DFT results

Formula	Space group	Case	Method	Remark	Result
fcc copper	-	dilute Sn impurity	r2SCAN	it replaces Cu	dissolution energy from the elemental solute 0.61 eV; solution energy at the solubility limit 0.61 eV; relaxation volume ΔV<sub>rel</sub> 10.3 Å³ per solute atom; vacancy–solute binding energy at the most strongly binding neighbor site 0.37 eV
Pd8Te	I4/mmm	dilute Mn solute	r2SCAN	it replaces Te; with a chemical potential of -1.25 eV for the replaced atom	dissolution energy from the elemental solute -1.70 eV
A15 niobium-germanium	-	dilute P impurity	r2SCAN	it replaces Ge; with a chemical potential of -1.53 eV for the replaced atom	dissolution energy from the elemental solute -2.20 eV
tetragonal yttrium disilicide	-	dilute Ga impurity	r2SCAN	it replaces Si; with a chemical potential of 0.0 eV for the replaced atom	dissolution energy from the elemental solute -0.41 eV
ditantalum silicide	I4/mcm	dilute Sb impurity	r2SCAN	it replaces Si; with a chemical potential of -1.64 eV for the replaced atom	dissolution energy from the elemental solute 1.54 eV
tungsten	Pm-3n	dilute Ag impurity	r2SCAN	it replaces W	dissolution energy from the elemental solute 2.22 eV; relaxation volume ΔV<sub>rel</sub> -0.8 Å³ per solute atom; vacancy–solute binding energy at the most strongly binding neighbor site 0.42 eV
C40 tantalum disilicide	P6<sub>2</sub>22	dilute Pd impurity	r2SCAN	it replaces Si; with a chemical potential of -0.22 eV for the replaced atom	dissolution energy from the elemental solute 0.57 eV
MnP-type palladium monogermanide	Pnma	dilute Mo impurity	r2SCAN	it replaces Pd; with a chemical potential of -0.84 eV for the replaced atom	dissolution energy from the elemental solute 0.33 eV
MnB	Cmcm	dilute S solute	r2SCAN	it replaces B; with a chemical potential of -0.92 eV for the replaced atom	dissolution energy from the elemental solute 1.57 eV
NaCl-type yttrium arsenide	-	dilute Mn impurity	r2SCAN	it replaces Y; with a chemical potential of -3.63 eV for the replaced atom	dissolution energy from the elemental solute 0.39 eV
C14 TaFe<sub>2</sub>	-	dilute Mn impurity	r2SCAN	it replaces Ta; with a chemical potential of -0.25 eV for the replaced atom	dissolution energy from the elemental solute -0.35 eV
cubic titanium trialuminide	-	dilute Cu impurity	r2SCAN	it replaces Al; with a chemical potential of -0.22 eV for the replaced atom	dissolution energy from the elemental solute -0.69 eV
inverse perovskite Ti<sub>3</sub>InN	-	dilute Cu impurity	r2SCAN	it replaces In; with a chemical potential of -0.47 eV for the replaced atom	dissolution energy from the elemental solute -0.07 eV
romarchite (tin monoxide)	-	dilute Sb impurity	r2SCAN+rVV10	it replaces Sn; with a chemical potential of 0.0 eV for the replaced atom	dissolution energy from the elemental solute 1.24 eV
YMgAg	P-62m	dilute Al solute	r2SCAN	it replaces Ag; with a chemical potential of -0.63 eV for the replaced atom	dissolution energy from the elemental solute -0.91 eV
SmRhSn	P-62m	dilute Bi impurity	r2SCAN	it replaces Sn; with a chemical potential of -1.19 eV for the replaced atom	dissolution energy from the elemental solute -0.99 eV
rock-salt titanium carbide	Fm-3m	dilute W impurity	r2SCAN	it replaces Ti; with a chemical potential of -1.96 eV for the replaced atom	dissolution energy from the elemental solute -0.94 eV
BaNb<sub>4</sub>O<sub>6</sub>	P4/mmm	dilute Te impurity	r2SCAN	it replaces O; with a chemical potential of -4.53 eV for the replaced atom	dissolution energy from the elemental solute 3.80 eV
indium bismuthide	P4/nmm	dilute Si impurity	r2SCAN+rVV10	it replaces In; with a chemical potential of -0.05 eV for the replaced atom	dissolution energy from the elemental solute 1.00 eV
Ni4Ge3Si	P21/m	dilute Au solute	r2SCAN	it replaces Ni; with a chemical potential of -0.53 eV for the replaced atom	dissolution energy from the elemental solute 0.88 eV
beta-tin	I4<sub>1</sub>/amd	dilute Sb impurity	r2SCAN	it replaces Sn	dissolution energy from the elemental solute 0.11 eV; relaxation volume ΔV<sub>rel</sub> 1.9 Å³ per solute atom; vacancy–solute binding energy at the most strongly binding neighbor site 0.09 eV
Ru₂DySi₂	I4/mmm, No. 139	single gallium impurity atom	r2SCAN	it replaces Si; with a chemical potential of -1.92 eV for the replaced atom	dissolution energy from the elemental solute -0.64 eV
D019 WCo3	P63/mmc	dilute As solute	r2SCAN	it replaces Co; with a chemical potential of 0.0 eV for the replaced atom	dissolution energy from the elemental solute 0.37 eV
Ba<sub>2</sub>ZrRuO<sub>6</sub>	Fm-3m	dilute Cr impurity	r2SCAN	it replaces Ru; with a chemical potential of -1.92 eV for the replaced atom	dissolution energy from the elemental solute -5.27 eV
alpha-tantalum hemicarbide	P-3m1	dilute Ag impurity	r2SCAN	it replaces Ta; with a chemical potential of -0.64 eV for the replaced atom	dissolution energy from the elemental solute 3.28 eV
epsilon-Cu<sub>3</sub>Sn	Pmmn	dilute S impurity	r2SCAN	it replaces Sn; with a chemical potential of 0.0 eV for the replaced atom	dissolution energy from the elemental solute 0.67 eV
tetragonal tungsten disilicide	-	dilute Ga impurity	r2SCAN	it replaces Si; with a chemical potential of -0.46 eV for the replaced atom	dissolution energy from the elemental solute 0.02 eV
WC-type NbN	P-6m2	dilute Co solute	r2SCAN	it replaces Nb; with a chemical potential of -1.63 eV for the replaced atom	dissolution energy from the elemental solute 2.00 eV
orthorhombic dinickel silicide	-	dilute Ga impurity	r2SCAN	it replaces Si; with a chemical potential of -1.27 eV for the replaced atom	dissolution energy from the elemental solute -0.80 eV
L10 platinum manganese	-	dilute Ge impurity	r2SCAN	it replaces Mn; with a chemical potential of -1.23 eV for the replaced atom	dissolution energy from the elemental solute 0.35 eV
PtTe2	P-3m1	dilute Cu solute	r2SCAN+rVV10	it replaces Pt; with a chemical potential of -1.28 eV for the replaced atom	dissolution energy from the elemental solute -0.08 eV
Sr<sub>2</sub>Cu<sub>2</sub>O<sub>5</sub>	Pbam	dilute Al impurity	r2SCAN	it replaces Cu; with a chemical potential of -0.94 eV for the replaced atom	dissolution energy from the elemental solute -7.02 eV